First-principles data

With HSE06, we obtain for the (001) surface of Y5Ir2O12 (space group C2/m, monoclinic) (outermost layer half a plane of Ir, subsurface 2 O, from the bulk band edges) a conduction band minimum below the vacuum level of 5.65 eV.
Calculations on the (001) surface of VTe (space group P4/nmm, tetragonal) (outermost layer Te, subsurface 2 V, from the bulk band edges) with HSE06 yield a conduction band minimum below the vacuum level of 4.38 eV.